- TiFeNiZn in F-43m: r2SCAN enthalpy of formation -0.19 eV atom⁻¹
- Ru5Pt7 in Cm: r2SCAN enthalpy of formation -0.02 eV atom⁻¹
- Y3BiTe2 in Immm: r2SCAN+rVV10 enthalpy of formation -1.43 eV atom⁻¹
- KRuH2Cl8 in P-1: r2SCAN+rVV10 enthalpy of formation -0.97 eV atom⁻¹
- Ca2MnRh2 in C2/c: r2SCAN enthalpy of formation -0.41 eV atom⁻¹
- AcRhPN in P4/nmm: r2SCAN enthalpy of formation -1.30 eV atom⁻¹
- Ba2V3F12 in P-1: r2SCAN+U enthalpy of formation -3.56 eV atom⁻¹
- NaNiF4 in P21/c: r2SCAN+U enthalpy of formation -2.30 eV atom⁻¹
- BiCu2O4 in Fddd: r2SCAN+U enthalpy of formation -0.87 eV atom⁻¹
- Li2SeO4 in R-3: r2SCAN enthalpy of formation -1.57 eV atom⁻¹ [measured: formation enthalpy = -1127.7 kJ/mol (single crystal, 298.15 K, solution calorimetry)]
- Nb2MnRu in P4/mmm: r2SCAN enthalpy of formation -0.13 eV atom⁻¹
- CoNi2 in P-3m1: r2SCAN enthalpy of formation 0.00 eV atom⁻¹
- AgCuSe2 in C2/m: r2SCAN enthalpy of formation -0.14 eV atom⁻¹
- ErZn12 in I4/mmm: r2SCAN enthalpy of formation -0.21 eV atom⁻¹
- Ir2Pd3 in R-3m: r2SCAN enthalpy of formation 0.03 eV atom⁻¹
- CsRbSe5 in Cm: r2SCAN+rVV10 enthalpy of formation -0.72 eV atom⁻¹